tetragonal BaAg₂SnGe (I4mm, No. 107) by GGA-PBEsol → density 7.53 g/cm³, states at Fermi level 0.35 per eV per atom
rhombohedral ordered Ba₀.₅Sr₀.₅Cu₂Ga (R3̄m, No. 166) by r2SCAN+rVV10 → net moment 0.0 μB/atom